Q: What does the Bethe-Salpeter equation (on r²SCAN's bands) give for KBeCl3 (R32, No. 155) (gap: G0W0)?
A: The binding energy of the lowest singlet exciton by the Bethe-Salpeter equation is 2.472 eV, the height of the first bright exciton above the lowest singlet is 490 meV, the total oscillator strength of the first bright exciton is 0.14 per nm³, the best-polarised oscillator strength of the first bright exciton is 0.2 per nm³ and the height of the lowest singlet exciton above the lowest triplet is 146.3 meV.